Calculated properties

diffusion of the W self-interstitial along the (103)[010] symmetric tilt grain boundary in C11b WSi2 by RPBE (remark: not checked against measurements) -> E_seg relative to the same defect in bulk WSi2 (negative = bound) -3.22 eV